Q: What does SG4 give for Cu4CdHgSi2O8 in Pm?
A: The volume is 12 Å^3/atom.

Task: estimate the GGA-PBEsol result for triclinic Cu₃AgPb₂Te₆ in P1, No. 1.
Answer: Ag–neighbour distance averaged over the 4 closest atoms 2.724 angstrom